harmonic transition-state theory on RPBE//rev-vdW-DF2 predicts that the reaction SiCl3CH3* → CH3* + SiCl3* on Si-terminated C54-TiSi2(111) has a log10 of the backward rate constant in s⁻¹ (300 °C, per site at unit coverages) of -4.3 and a log10 of the reaction probability per collision from the gas (300 °C) of -25.6. r2SCAN predicts that cubic CoSi2 [No. 225] (CaF2 structure, [100] tensile test at a constant negative hydrostatic pressure of magnitude 2 GPa, other stresses relaxed, stress and strain zeroed at that pressure) (remark: run without spin, though a magnetic state lies lower at the highest stress; past the first instability in r2SCAN) has a transverse strain (along [010], at 15% tensile strain) of -4.8 %, a transverse strain (along [010], at 17.5% tensile strain) of -5.5 %, a transverse strain (along [010], at 20% tensile strain) of -6.0 %, a transverse strain (along [010], at 22.5% tensile strain) of -6.5 %, a transverse strain (along [010], at 25% tensile strain) of -6.9 % and a transverse strain (along [010], at 27.5% tensile strain) of -7.3 %. r2SCAN+rVV10 predicts that the reaction O-H* + Ru(EtCp)2 → O-Ru(EtCp)* + EtCpH (Ru(EtCp)2 = bis(ethylcyclopentadienyl)ruthenium) at a full inhibitor layer of ethanol (bound by EtOH + OH* → C2H5O* + H2O; 4.5 per nm²), less one molecule per cell, on m-ZrO2(-111) hydroxylated with 4.5 bridging OH nm⁻² (1.33 nm² supercell) has a reacting H-C distance at the transition state of 1.26 Å, a reacting Ru-O distance at the transition state of 2.05 Å, a reacting O-H distance at the transition state of 1.37 Å, a reacting Ru-C distance at the transition state (shortest of 5) of 2.30 Å and a reacting Ru-C distance at the transition state (longest of 5) of 3.06 Å. transition-state theory with Eckart tunneling on r2SCAN-D4//ωB97X-D3(BJ) gives the gas-phase reaction HCl + Si(CH3)(OSiH3)3 → CH4 + SiCl(OSiH3)3 (second reactant: a molecular model of a methyl; surface modeled: a low-k organosilicate) (remark: not checked against measurements) a log10 of the rate constant in cm³ molecule⁻¹ s⁻¹ (100 °C, high-pressure limit) of -34.4, a log10 of the rate constant in cm³ molecule⁻¹ s⁻¹ (200 °C, high-pressure limit) of -30.0, a log10 of the rate constant in cm³ molecule⁻¹ s⁻¹ (300 °C, high-pressure limit) of -27.1 and a log10 of the rate constant in cm³ molecule⁻¹ s⁻¹ (400 °C, high-pressure limit) of -25.1. HSE06 on r2SCAN geometries predicts that a Zn atom (bonded to 4 O; 1.86 Å from the defect) at an O vacancy (charge +2; the missing O was bonded to 4 Zn; nearest metals Zn at 1.9 Å, Zn at 2.3 Å, Zn at 2.3 Å, Zn at 2.6 Å and Zn at 3.1 Å) in amorphous In-Zn oxide (In:Zn = 1:5) (remark: such values missed their lab check; a learned potential made the glass) has a quadrupole coupling C_Q of ⁶⁷Zn of -37.2 MHz. rev-vdW-DF2 on r2SCAN+rVV10 geometries predicts that the reaction Si-N + H2S → Si-SH + H-N of one molecule with one Si-N bond in hydrogenated amorphous silicon nitride (SiN:H) with 20% H (modelled as Si44N62H26) (at one 1.75 Å bond picked as typical, with the attacked Si bonded to 4 N, and the leaving N to 3 Si at angles of 112° and 124° to the bond) (remark: barely checked against measurements; the glass is a bond-switching model; other bonds change too; probably about 0.2 eV too low, to judge by coupled cluster on molecules; the attacked bond doesn't fully break) has a transition-state energy (relative to the free gas and the empty glass) of 5.71 eV and an activation barrier (from the molecule's lowest state beside the bond) of 4.81 eV. HSE06 on r2SCAN geometries predicts that an O atom (bonded to 1 In, 1 Ga and 1 Zn at 1.83 to 2.09 Å) in amorphous 2:1:1 indium-gallium-zinc oxide (pristine, quenched model 1) (remark: such values missed their lab check; a learned potential made the glass) has a quadrupole coupling C_Q of ¹⁷O of 5.44 MHz. r2SCAN predicts that H_O (one H on an O site) in amorphous In-Ga-Zn oxide with In:Ga:Zn = 3:1:1 (charge 0, H coordinated by Ga at 1.58 Å and In at 2.23 Å, nearest-neighbour O of H at 2.29 Å) (remark: a learned potential made the glass) has a Bader charge of H of -0.39 e. r2SCAN ΔSCF on r2SCAN+rVV10 geometries gives an Al atom (bonded to 2 C and Cl, and to O of the surface) of intact adsorbed AlMe2Cl on clean a-Al2O3 slab (adsorbate coverage of 0.90 per nm²) (remark: its lab check passed, but had no case like this; one small patch, and a learned potential made the glass; its calibration, in a metal, may not carry over; at best metastable, as a reacted form is lower) a core-level Al 2p3/2 binding energy (from the vacuum level of the adsorbate-free surface, calibrated to one measured line) of 79.15 eV. r2SCAN on r2SCAN+rVV10 geometries predicts that an N atom (bonded to H, C and N; donating an H bond to O) of intact adsorbed 1,2,4-triazole on (110) surface of molybdenum with a 2×1 superstructure of oxygen in threefold hollows at half-monolayer coverage (adsorbate coverage of 0.89 per nm²) has a Bader charge of N (ground state) of -0.93 e, a Bader charge of N (with the core hole, counting its charge) of -0.99 e and an adsorbate's gain of Bader electrons with the core hole (which overstates the charge transfer) of 0.66. r2SCAN gives a peroxide center from intrinsic hole trapping (q = +2) in amorphous indium-gallium-zinc oxide with a metal atom ratio of 1:1:2 (arithmetic mean over sites at the VB maximum, E_C − E_F = 0, reference: pristine film) (remark: a learned potential made the glass; not checked against measurements, and a related check on crystals missed) a formation energy (charge +2) of 3.26 eV. r2SCAN+rVV10 gives the reaction Si-H* + SiHCl3 → Si-Cl* + SiH2Cl2 (ligand's swap with surface hydrogen) on Si(100)-(2×1), with one H on each dimer atom (1.18 nm² cell) (remark: so low a frequency is only rough) a lower bound on the transition state's imaginary frequency of 176 cm-1. r2SCAN predicts that one impact of a neutral 8 eV He atom on bare (100) face of W (incident along the normal, on a line that passes 1.16 Å from W at the top and 1.63 Å from W at the top, slab at 0 K, at the moment of the greatest force on the projectile) (remark: not checked against measurements; one trajectory, not a mean) has a potential energy (relative to the slab at rest and the projectile far away) of 6.92 eV. transition-state theory on r2SCAN+rVV10 gives the reaction N-H* + HfCp(NMe2)3 → N-Hf(C5H5)(NMe2)2* + HNMe2 (HfCp(NMe2)3 = (cyclopentadienyl)tris(dimethylamido)hafnium) at a full inhibitor layer of methanesulfonic acid (bound by MeSO3H + NH2* → CH3SO3* + NH3; 3.4 per nm²) on a-Si3N4 with 4.3 NH2/nm² and 4.3 NH/nm² (10 Pa gas pressure, 1.16 nm² cell) (remark: not checked against measurements; a spectator ligand has slipped on or left its metal; from a constrained structure, not a true saddle; its edge-sharing tetrahedra may be unusually reactive; one patch of a glass that a learned potential made; the slab has a lower form; with estimated vibrations) a Arrhenius activation energy of the reaction from the adsorbed state (250 °C) of 2.44 eV, a log10 of the prefactor of the reaction from the adsorbed state in s⁻¹ (250 °C) of 11.0, a log10 of the rate constant of the reaction from the adsorbed state in s⁻¹ (250 °C) of -12.5 and a log10 of the reaction probability per collision (250 °C) of -25.2. r2SCAN predicts that layered hexagonal (held flat) Al0.83Sc0.17N with In on 2.08% of the cation sites (stress-free, one quasi-random Al39Sc8InN48 cell) (remark: not checked against measurements) has a lattice constant a of 3.373 Å and a lattice constant c of 4.240 Å. r2SCAN + T-matrix and Boltzmann transport gives Mo on Si's site in 3C-SiC [F-43m] (neutral, 2 unpaired electrons) (remark: this method missed its lab check; leaves out scattering by the defect's spin or reorientation; may not be converged in the phonon mesh) a lattice thermal conductivity at 300 K (1e17 defects/cm³) of 500 W/(m K), a lattice thermal conductivity at 300 K (1e18 defects/cm³) of 474 W/(m K), a lattice thermal conductivity at 300 K (1e19 defects/cm³) of 386 W/(m K) and a lattice thermal conductivity at 300 K (1e20 defects/cm³) of 220 W/(m K). HSE06 on r2SCAN+rVV10 geometries gives a 5-layer stack of WSe2 in AbA BcB CbC BcB CbC stacking (sites labeled bottom to top, uppercase for anions and lowercase for cations) (remark: not checked against measurements) a conduction band minimum relative to the vacuum above (at 0.53 of the way from Γ to K) of -3.633 eV, a share of the conduction band minimum on layer 1 from the bottom of 8 %, a share of the conduction band minimum on layer 2 from the bottom of 22 %, a share of the conduction band minimum on layer 3 from the bottom of 34 %, a share of the conduction band minimum on layer 4 from the bottom of 27 % and a share of the conduction band minimum on layer 5 from the bottom of 10 %. PBEsol predicts that the (9 9 -1) surface plane of cubic Cu [No. 225] (non-reconstructed, misoriented from the (110) plane) (remark: not checked against measurements) has a surface energy of 1.89 J/m2. r2SCAN+rVV10 predicts that a short-circuited MIM structure (insulator: wurtzite GaN(0001), electrodes: WSi2(110)) (8 cation planes thick, tetragonal WSi2 strained to fit the film, abrupt single-domain model) (remark: not checked against measurements) has a mean out-of-plane polar cation-anion offset in the bulk of 0.64 Å. transition-state theory on ωB97M-V//r2SCAN+rVV10 gives the reaction MoOF4 → MoOF3* + F* at a full inhibitor layer of (dimethylamino)trimethylsilane (bound by SiMe3(NMe2) + H* → SiC3H9* + C2H7N; 2.8 per nm²) on amorphous SiO2 with 4.1 OH/nm² (10 Pa gas pressure, 1.45 nm² cell) (remark: not checked against measurements; an unconfirmed saddle; one patch of a glass that a learned potential made; the slab has a lower form; with estimated vibrations) a log10 of the rate constant of the reaction from the adsorbed state in s⁻¹ (400 °C) of 3.4. r2SCAN+rVV10 gives Lu-doped wurtzite AlN with Lu on 16.7% of cation sites (stress-free, single Al40Lu8N48 special quasirandom structure, collective polarization reversal through the hexagonal-BN-like intermediate) (remark: not checked against measurements) a switching barrier of 203.2 meV per formula unit, an energy of the reversed state relative to the start, with the dopants left in place of 2.9 meV per formula unit and a spontaneous polarization (half the charge switched along c) of 121.8 μC/cm². r2SCAN predicts that Al substituting for Cu at the metastable form of the coincidence interface of Al-terminated θ-CuAl2(001) with Ta-terminated WC-type TaN(0001) (substituting on the most compressed Cu site, one antisite atom per 1.08 nm², matched at 3:15 surface cells, rotated by 15°, TaN strained by 0.1% and -3.7%) (remark: not checked against measurements; an idealized interface, with no sites tried inside the TaN; the clean interface may be only metastable; the antisite atom relaxes over 1 Å off that site) has a segregation energy from a substitutional site in bulk CuAl2 (negative if bound) of 0.00 eV. r2SCAN-D4//PBE0-D3(BJ) gives the gas-phase reaction Al(vinyl)Cl2 → AlHCl2 + C2H2 (remark: not checked against measurements; the saddle lies below the separated products) an activation enthalpy at 298 K (one step) of 197.4 kJ/mol. B3LYP-D4/C-PCM predicts that the first transition state in the aqueous cleavage of the Ga-O bond of [Ga(OH)3-OSi(OH)3]⁻ (a cluster model of a silicate of Ga) by H3PO4 (3 further explicit waters, etchant at 1 mol/L, a path on which the metal first binds the new group; at this point: Ga-O forms) has a Ga-O distance (bond to the leaving group) of 1.849 Å, a magnitude of the imaginary frequency of 70 cm-1, a Ga-O distance (forming bond) of 2.867 Å and an angle between the forming bond and the bond to the leaving group of 81 degrees. transition-state theory on r2SCAN+rVV10 gives one H2 molecule in amorphous-phase Al3O3N (bottleneck of one cell, ring = 5 Al + 2 N + 3 O, d(bottleneck center–nearest atom) = 1.67 Å in the unperturbed host, guest–host d_min = 1.71 Å for H···O) (remark: not checked against measurements; a learned potential made the glass; bonds of the glass change; for the intact gas, which may also react with the glass; uncertain by an order of magnitude or more; a real film may be far more permeable) a log10 of the permeability in mol/(m s Pa) (that cell's, dilute gas, 25 °C) of -53.7, a log10 of the permeability in mol/(m s Pa) (that cell's, dilute gas, 200 °C) of -39.0 and a log10 of the permeability in mol/(m s Pa) (that cell's, dilute gas, 400 °C) of -31.5. RPBE + Boltzmann transport with electron-phonon scattering predicts that B2 RuHf (remark: the same calculation in r2SCAN missed its lab check on Hall coefficients for a constant mean free path) has an ordinary weak-field Hall coefficient at 295 K (negative if electron-like) of 14.7 ×10⁻¹⁰ m³/C and a phonon-limited Hall mobility at 295 K of 240 cm²/(V s). transition-state theory on ωB97M-V//PBE0-D3(BJ) predicts that the gas-phase reaction TiCp(NMe2)3 + NH3 → Ti(NH2)(NMe2)3 + CpH (remark: not checked against measurements; the barrier from the reactants' complex may be much higher) has a log10 of the rate per molecule in s⁻¹ under 100 Pa of the co-reactant (200 °C) of -11.1, a log10 of the rate per molecule in s⁻¹ under 100 Pa of the co-reactant (300 °C) of -8.7 and a log10 of the rate per molecule in s⁻¹ under 100 Pa of the co-reactant (400 °C) of -7.0. r2SCAN predicts that substitutional Mn on the Al site at the (111) intrinsic stacking fault in cubic Al [No. 225] (remark: this method missed its lab check; the reference site may not be converged) has a change in the fault energy per 1% of sites (estimated for a dilute random solution) of 1.5 mJ/m². PBEsol predicts that perovskite-type BaTiO3 in which hafnium replaces 1 of the titanium atoms in 8 formula units (unstressed R3m structure, pseudo-cubic axes ordered a ≤ b ≤ c) (remark: the same calculation in PBEsol on the r2SCAN+rVV10 structure missed its lab check) has an optical permittivity along a of 5.74, an optical permittivity along b of 5.74 and an optical permittivity along c of 5.74. LAK ΔSCF on r2SCAN geometries predicts that an O atom (neighbours Ga at 1.94 Å (which has 4 O), Ga at 1.98 Å (3 O), In at 2.23 Å (6 O), In at 2.41 Å (5 O); 1.71 Å from the defect) at an O vacancy (charge 0; the missing O was bonded to 1 In and 2 Ga; nearest metals Ga at 1.4 Å, In at 1.9 Å, Ga at 2.0 Å, In at 3.5 Å and In at 3.6 Å) in amorphous In-Ga-Zn oxide (In:Ga:Zn = 4:1:1) (remark: not checked against measurements; a learned potential made the glass) has a core-level O 1s binding-energy shift (relative to its element's mean in the defect-free film) of 0.82 eV. ωB97M-V/SMD//B3LYP-D4 gives the aqueous cleavage of the Si-O bond of Si(OH)-O at a corner of the prism Si6O9, on the edge between its two triangles, whose other corners bear H (a cluster model of SiO2) by H3PO4 (explicit solvation by 3 further H2O, 1 mol dm⁻³ etchant, by an associative mechanism) (remark: this method missed its lab check) a Gibbs energy barrier at 25 °C (largest rise from the reactants or any minimum reached first) of 86.8 kJ/mol, a log10 of the Eyring rate per bond in s⁻¹ (25 °C, 1 mol/L of etchant) of -2.4 and a log10 of the second-order Eyring rate constant per bond in L mol⁻¹ s⁻¹ (25 °C, dilute limit) of -2.4. DD-RSH-CAM predicts that an arsenic atom occupying an oxygen lattice site in wurtzite BeO has a distance from the As atom to its nearest neighbour, O (charge +5) of 1.74 Å, a displacement of the As atom from the lattice site (charge +5) of 1.27 Å, a distance from the As atom to its nearest neighbour, Be (charge +2) of 2.20 Å, a displacement of the As atom from the lattice site (charge +2) of 0.17 Å, a distance from the As atom to its nearest neighbour, Be (charge +1) of 2.03 Å and a displacement of the As atom from the lattice site (charge +1) of 0.07 Å.